Relaxed structures from a DFT study of interstitial H near the interface of SiO2 on Si(111)

They can include metastable forms and reference structures, such as a clean host or a free molecule. Learned potentials proposed many of the starting structures, and made any amorphous part.

A periodic cell (H13O170Si364, net moment 1 μB), relaxed in HSE06:
547
Lattice="11.5491 13.3358 0 -11.5491 13.3358 0 -0.2515 0.7446 30.4363" pbc="T T T"
Si 1.408 17.117 0.222
Si -2.012 3.625 0.562
Si -2.066 16.938 0.562
Si -0.115 0.286 0.701
Si 0.023 6.906 0.741
Si 3.753 6.938 0.743
Si -5.958 10.339 0.691
Si -1.979 10.258 0.678
Si 1.839 10.281 0.736
Si 5.591 10.346 0.703
Si -3.953 13.549 0.657
Si -0.129 13.607 0.696
Si 7.596 13.551 0.66
Si 3.749 20.267 0.736
Si -1.978 23.602 0.685
Si 1.833 23.619 0.743
Si 1.942 3.46 0.756
Si -7.78 13.734 0.801
Si 3.765 13.72 0.781
Si -5.909 16.941 0.842
Si 5.666 16.957 0.814
Si 0.039 20.27 0.761
Si -3.931 6.862 0.859
Si -3.936 20.196 0.861
Si -3.972 9.174 1.36
Si 7.578 9.176 1.364
Si 1.836 12.525 1.446
Si -3.948 15.803 1.416
Si -0.14 15.832 1.43
Si 7.637 15.81 1.402
Si -0.1 2.51 1.45
Si 1.894 5.727 1.49
Si -1.94 5.806 1.491
Si -0.069 9.142 1.497
Si -7.809 9.154 1.518
Si 3.743 9.159 1.528
Si -9.707 12.527 1.452
Si -5.885 12.526 1.51
Si -2.024 12.471 1.482
Si 5.666 12.535 1.53
Si 9.531 12.482 1.479
Si -1.934 19.137 1.467
Si 1.909 19.051 1.512
Si -0.074 22.495 1.526
Si -5.892 19.16 1.595
Si 5.661 19.166 1.584
Si 3.839 15.84 1.73
Si -7.752 15.842 1.775
Si -0.083 2.496 3.826
Si -1.966 5.803 3.845
Si -0.079 9.144 3.846
Si -3.939 9.161 3.759
Si 7.611 9.162 3.762
Si -9.707 12.502 3.823
Si -2.009 12.481 3.835
Si 1.842 12.501 3.817
Si 9.542 12.484 3.834
Si -3.913 15.809 3.798
Si -0.071 15.832 3.804
Si 7.64 15.811 3.789
Si -1.967 19.137 3.826
Si 1.868 5.778 3.853
Si -7.78 9.151 3.865
Si 3.768 9.153 3.872
Si -5.864 12.499 3.863
Si 5.688 12.499 3.875
Si 1.873 19.101 3.862
Si -5.87 19.16 3.922
Si 5.68 19.159 3.914
Si -0.079 22.484 3.865
Si 3.786 15.826 4.016
Si -7.765 15.826 4.061
Si -3.911 4.7 4.601
Si -2.019 8.043 4.597
Si 1.846 8.018 4.616
Si -5.841 8.06 4.634
Si 5.708 8.062 4.638
Si -7.792 11.383 4.635
Si -3.934 11.365 4.608
Si -0.077 11.376 4.61
Si 3.756 11.384 4.638
Si 7.62 11.366 4.612
Si -1.99 14.71 4.603
Si 9.55 14.708 4.615
Si -3.909 18.037 4.6
Si -0.066 18.029 4.644
Si 1.849 21.348 4.613
Si -2.02 21.374 4.597
Si -0.076 24.717 4.621
Si -0.061 4.698 4.652
Si 3.774 4.725 4.735
Si -9.73 14.701 4.671
Si -5.811 14.702 4.682
Si 1.827 14.704 4.654
Si 5.74 14.707 4.672
Si 3.781 18.05 4.729
Si -3.913 4.708 6.96
Si -0.066 4.704 6.999
Si -2.009 8.041 6.968
Si 1.849 8.029 6.969
Si -5.841 8.054 6.989
Si 5.708 8.055 6.992
Si -7.784 11.377 6.995
Si -3.924 11.363 6.969
Si -0.08 11.374 6.967
Si 3.764 11.379 6.996
Si 7.627 11.363 6.972
Si -9.722 14.697 7.024
Si -5.826 14.697 7.022
Si -1.998 14.706 6.966
Si 1.832 14.698 7.011
Si 5.723 14.7 7.017
Si 9.548 14.707 6.976
Si -3.911 18.044 6.959
Si -0.068 18.036 6.992
Si -2.01 21.373 6.968
Si 1.852 21.362 6.966
Si -0.081 24.712 6.975
Si 3.776 4.716 7.058
Si 3.781 18.045 7.053
Si -0.097 0.249 7.794
Si -1.999 3.596 7.755
Si 1.847 3.59 7.794
Si -3.926 6.928 7.771
Si -0.076 6.934 7.76
Si 3.78 6.946 7.78
Si -5.85 10.273 7.774
Si -1.998 10.261 7.765
Si 1.835 10.251 7.752
Si 5.7 10.274 7.775
Si -7.774 13.599 7.789
Si -3.906 13.578 7.771
Si -0.093 13.585 7.783
Si 3.777 13.602 7.786
Si 7.64 13.578 7.774
Si -5.824 16.933 7.764
Si -1.998 16.929 7.752
Si 1.847 16.925 7.788
Si 5.726 16.931 7.768
Si -3.926 20.263 7.773
Si -0.075 20.267 7.755
Si 3.781 20.277 7.776
Si -1.998 23.594 7.767
Si 1.836 23.585 7.75
Si -1.998 3.601 10.102
Si 1.85 3.593 10.138
Si -3.926 6.932 10.136
Si -0.063 6.935 10.118
Si 3.78 6.933 10.124
Si 1.828 10.243 10.104
Si -5.847 10.27 10.13
Si -1.995 10.265 10.13
Si 5.702 10.271 10.13
Si -3.917 13.577 10.12
Si -0.098 13.582 10.14
Si 7.631 13.577 10.124
Si 11.449 13.582 10.149
Si -5.818 16.931 10.107
Si -1.998 16.935 10.1
Si 1.85 16.928 10.133
Si 5.732 16.93 10.109
Si -3.927 20.267 10.137
Si -0.063 20.269 10.114
Si 3.781 20.267 10.12
Si -1.995 23.599 10.131
Si 1.829 23.577 10.103
Si -7.774 13.599 10.153
Si 3.776 13.601 10.15
Si -0.089 2.483 10.888
Si -1.985 5.827 10.885
Si 1.863 5.818 10.912
Si -0.088 9.141 10.945
Si -7.783 9.155 10.877
Si -3.916 9.163 10.915
Si 3.766 9.158 10.879
Si -9.712 12.458 10.883
Si -5.841 12.485 10.932
Si 1.838 12.459 10.881
Si 5.707 12.485 10.934
Si -7.747 15.85 10.889
Si -3.902 15.8 10.885
Si -0.089 15.818 10.884
Si 3.801 15.85 10.888
Si 7.648 15.8 10.887
Si -5.856 19.141 10.911
Si 5.694 19.141 10.91
Si -1.985 19.161 10.882
Si 1.863 19.152 10.909
Si -3.917 22.498 10.915
Si -0.087 22.475 10.942
Si -2.02 12.476 10.959
Si 9.527 12.475 10.962
Si -0.083 2.485 13.227
Si -1.968 5.832 13.231
Si 3.76 9.153 13.216
Si -9.721 12.442 13.226
Si 1.829 12.443 13.225
Si -3.888 15.795 13.231
Si -0.083 15.82 13.225
Si 7.662 15.796 13.233
Si -7.732 15.877 13.234
Si 3.817 15.877 13.232
Si -1.968 19.165 13.228
Si 3.76 22.488 13.214
Si 1.875 5.816 13.272
Si -0.102 9.131 13.321
Si -3.912 9.166 13.275
Si -5.845 12.487 13.297
Si -2.047 12.485 13.331
Si 5.704 12.486 13.299
Si 9.502 12.483 13.334
Si -5.863 19.13 13.269
Si 5.687 19.13 13.268
Si 1.875 19.15 13.269
Si -3.912 22.501 13.275
Si -0.101 22.466 13.319
Si -9.662 14.706 13.834
Si 1.887 14.706 13.833
Si -3.885 4.694 13.931
Si -5.855 8.043 13.941
Si 5.694 8.043 13.942
Si -3.886 18.03 13.929
Si -0.054 4.702 14.02
Si 1.865 8.034 14.049
Si -7.782 11.357 14.019
Si 3.766 11.358 14.021
Si -5.832 14.738 14.022
Si 5.717 14.739 14.021
Si -0.054 18.037 14.018
Si 1.866 21.369 14.046
Si -2.038 8.013 14.131
Si -0.119 11.371 14.064
Si -1.976 14.721 14.111
Si 9.574 14.721 14.111
Si -2.038 21.346 14.126
Si -0.12 24.705 14.065
Si -3.96 11.354 14.181
Si 7.588 11.353 14.183
Si -7.781 18.064 14.18
Si 3.769 18.063 14.178
Si -9.621 14.681 16.116
Si 1.928 14.681 16.114
Si -3.86 17.993 16.242
Si 7.69 17.994 16.243
Si -5.859 8.04 16.255
Si 5.69 8.041 16.257
Si -0.021 4.711 16.366
Si 1.877 8.036 16.401
Si -7.814 11.343 16.364
Si 3.734 11.343 16.365
Si -0.178 11.364 16.42
Si -5.834 14.748 16.365
Si 5.715 14.749 16.363
Si -0.02 18.046 16.364
Si 1.876 21.371 16.398
Si -0.178 24.697 16.422
Si -2.076 7.948 16.527
Si -1.944 14.744 16.501
Si 9.606 14.744 16.5
Si -2.075 21.279 16.519
Si -4.007 11.333 16.599
Si 7.545 11.33 16.602
Si -7.78 18.072 16.625
Si 3.769 18.071 16.622
Si -7.751 13.583 17.021
Si 3.798 13.584 17.021
Si 1.815 3.45 17.146
Si 1.763 10.275 17.09
Si -11.477 13.623 17.057
Si 0.071 13.624 17.055
Si 1.816 16.785 17.144
Si -4.101 20.125 17.149
Si 1.764 23.609 17.089
Si -1.934 3.679 17.23
Si -4.102 6.79 17.151
Si -0.041 6.926 17.166
Si -3.937 13.643 17.166
Si 7.613 13.643 17.161
Si -5.751 16.981 17.153
Si -1.933 17.015 17.228
Si 5.798 16.981 17.153
Si -0.04 20.26 17.164
Si 3.852 7.055 17.303
Si -5.994 10.154 17.265
Si -2.064 10.169 17.303
Si 5.556 10.155 17.267
Si 3.851 20.389 17.298
Si -2.061 23.496 17.3
H -7.808 13.618 18.5
H 3.741 13.62 18.499
O -10.997 13.794 18.634
O 0.552 13.795 18.633
O 1.526 2.994 18.722
O -4.641 6.47 18.701
O 1.646 10.305 18.72
O 1.529 16.329 18.721
O -4.639 19.806 18.699
O 1.65 23.639 18.72
O -4.114 13.86 18.79
O 7.438 13.865 18.785
O -5.415 17.221 18.759
O 6.132 17.22 18.76
O -1.821 3.913 18.867
O 4.14 7.45 18.904
O -6.302 9.849 18.878
O 5.246 9.852 18.88
O -1.818 17.25 18.866
O 4.136 20.783 18.9
O -2.002 23.274 18.946
O -2.009 9.971 18.95
Si 0.172 6.822 19.496
Si -10.345 14.968 19.54
Si 1.205 14.967 19.539
Si 0.174 20.158 19.494
Si -4.987 18.515 19.645
Si 6.559 18.514 19.646
Si -7.006 8.728 19.845
Si 4.543 8.733 19.849
H 1.215 5.842 19.872
H 1.218 19.177 19.868
O -1.287 6.27 20.038
O -1.284 19.606 20.038
O 0.609 8.283 20.103
Si 1.617 9.562 20.144
O -3.573 11.685 20.109
O 7.993 11.673 20.068
Si 8.037 13.277 20.147
O 0.613 21.618 20.103
Si 1.62 22.897 20.144
Si -2.026 4.824 20.202
Si -3.516 13.291 20.16
Si -2.024 18.16 20.201
O -2.003 13.795 20.344
O 9.543 13.796 20.348
O -8.999 14.437 20.259
O 2.548 14.433 20.259
Si -2.648 10.39 20.373
Si -2.641 23.714 20.363
O -3.618 4.915 20.452
O 3.145 9.198 20.514
O -3.615 18.251 20.451
O 3.148 22.531 20.514
O 0.137 1.899 20.716
O 0.138 15.235 20.715
O -6.229 18.716 20.676
O 5.316 18.715 20.676
O -3.562 9.245 21.042
O -3.562 22.585 21.049
O -6.012 8.49 21.124
O 5.535 8.504 21.131
O 1.117 10.645 21.219
O 1.121 23.981 21.219
O -1.494 10.717 21.431
O -4.343 13.831 21.401
O 7.193 13.776 21.391
Si -0.901 14.228 21.433
Si 10.646 14.228 21.434
O -1.489 24.053 21.42
O -1.418 4.154 21.519
O -6.779 14.73 21.549
O 4.769 14.719 21.544
O -1.417 17.489 21.518
Si -8.376 14.803 21.694
Si 3.173 14.798 21.693
O -0.151 12.896 21.939
O -0.151 26.231 21.939
Si -4.832 9.154 22.04
Si 6.717 9.164 22.048
Si -0.116 11.285 22.019
Si -0.114 24.62 22.016
O -8.827 16.298 22.131
O 2.724 16.293 22.131
Si -6.349 18.847 22.285
Si 5.193 18.845 22.285
Si -5.514 14.219 22.396
Si 6.039 14.21 22.385
O 1.403 6.831 22.596
O -5.243 10.612 22.606
O 6.311 10.625 22.615
O -1.519 15.113 22.645
O 10.029 15.114 22.647
O 1.397 20.162 22.597
O -4.907 6.085 22.683
O -4.903 19.427 22.683
O 3.953 6.441 22.77
O -8.899 13.778 22.84
O 2.65 13.774 22.841
O 3.946 19.775 22.772
Si -1.113 3.344 22.866
Si -1.113 16.679 22.864
H 0.622 7.239 22.97
H 0.616 20.571 22.97
O -6.419 17.441 23.077
O 5.122 17.438 23.076
O 0.428 3.438 23.239
O 0.429 16.774 23.234
O -5.958 12.971 23.286
O 5.594 12.988 23.311
O 6.63 15.353 23.341
O -4.425 8.395 23.432
O -4.953 15.338 23.398
O -4.428 21.737 23.439
Si 1.991 3.389 23.517
O 0.015 10.828 23.549
Si 1.99 16.723 23.516
O 0.01 24.162 23.545
Si 2.562 6.342 23.617
Si 2.555 19.676 23.62
Si -5.509 11.558 23.881
Si 6.044 11.569 23.893
Si -4.512 6.89 24.009
Si -4.506 20.228 24.011
O -1.853 4.01 24.121
O 2.451 4.807 24.068
Si 6.01 16.6 24.128
O -1.853 17.341 24.121
O 2.451 18.139 24.069
Si -5.553 16.613 24.156
Si -9.278 14.04 24.4
Si 2.27 14.039 24.4
O -3.119 6.321 24.634
O -9.202 15.629 24.649
O 2.341 15.628 24.65
O -3.109 19.657 24.627
O -10.794 13.597 24.669
O 0.753 13.593 24.668
O -6.734 11.049 24.793
O 4.82 11.057 24.805
O -4.319 17.396 24.812
O 7.226 17.394 24.801
O -4.22 11.738 24.859
O 7.333 11.748 24.869
H -1.69 13.094 24.877
H 9.861 13.109 24.891
O 2.379 7.141 25.022
Si 0.722 10.578 24.965
O 2.301 10.879 24.955
O 2.361 20.47 25.027
Si 0.716 23.912 24.962
O 2.295 24.209 24.951
Si -2.9 4.755 25.065
Si -2.895 18.093 25.066
O -5.723 19.972 25.068
O 5.811 19.98 25.058
O 0.592 9.017 25.305
O -8.242 13.243 25.347
O 5.054 16.137 25.342
O 0.581 22.351 25.302
O 3.304 13.248 25.353
O -6.525 16.2 25.376
Si -8.005 11.659 25.579
Si 3.546 11.666 25.587
Si -0.437 13.06 25.626
Si -0.432 26.402 25.634
O 0.008 11.547 26.041
O 0.007 24.884 26.038
Si 1.48 7.933 26.104
Si 1.466 21.271 26.107
Si -4.023 11.961 26.453
Si 7.536 11.984 26.46
O -2.456 4.633 26.615
O -2.435 17.982 26.614
Si 5.725 19.6 26.634
Si -5.788 19.611 26.65
O -4.067 13.522 26.848
O 7.527 13.549 26.844
O -2.617 11.298 26.907
O 8.934 11.311 26.915
O -0.583 13.97 26.94
Si -6.459 16.599 26.94
Si 5.097 16.557 26.901
O 0.352 7.132 26.972
O 10.983 13.969 26.954
O -5.746 18.049 27.041
O 5.749 18.034 26.998
O 0.348 20.479 26.997
O -4.506 6.979 27.187
O 2.482 8.583 27.196
O -7.787 11.443 27.171
O 3.76 11.456 27.179
O -4.465 20.34 27.177
O 2.473 21.929 27.192
O 4.398 6.818 27.287
O -5.191 11.225 27.257
O 6.359 11.275 27.277
O 4.365 20.146 27.272
O 3.639 16.558 27.561
O -7.91 16.668 27.616
O -5.634 15.471 27.733
O 5.953 15.479 27.723
O -3.061 15.724 27.743
O -0.598 3.157 27.806
O -0.922 9.37 27.798
O 8.518 15.732 27.832
O -0.62 16.474 27.846
O -0.928 22.723 27.77
Si -2.113 3.706 27.898
O -9.969 15.116 27.939
Si -2.141 17.026 27.891
Si 3.774 8.09 28.034
O 4.89 9.246 28.041
Si -6.539 10.833 28.008
Si 5.012 10.85 28.014
Si -4.252 14.683 27.953
Si 7.323 14.686 27.97
O 1.555 15.081 27.981
Si 3.754 21.417 28.033
Si -0.017 1.664 28.051
O -2.071 7.043 28.093
Si -0.638 7.787 28.081
O -6.673 9.23 28.061
Si -2.247 10.262 28.089
Si -0.043 14.974 28.062
Si -0.627 21.156 28.109
Si -2.244 23.613 28.095
O -3.482 9.22 28.227
O -2.053 20.396 28.174
O -3.478 22.572 28.248
Si -3.57 7.611 28.299
Si -3.561 20.963 28.321
Si 2.75 15.877 28.708
Si -8.854 15.981 28.718
O -2.315 4.43 29.338
O -2.403 17.715 29.337
O -0.451 1.088 29.495
O 0.005 7.621 29.545
O 3.391 7.69 29.538
O -2.097 11.079 29.47
O -6.476 11.366 29.521
O 5.063 11.364 29.534
O -4.222 14.097 29.454
O 7.312 14.071 29.46
O -0.492 14.375 29.491
O 3.369 21 29.532
O -2.077 24.423 29.478
O 1.987 3.819 29.602
O 3.569 14.789 29.595
O -8.035 14.924 29.642
O 0.038 21.08 29.569
O -4.248 7.229 29.695
H 1.605 10.984 29.681
O 2.21 17.048 29.686
H 0.259 18.508 29.662
O -4.283 20.578 29.695
H 1.584 24.322 29.688
H -6.316 17.702 29.799
H 5.283 17.715 29.769
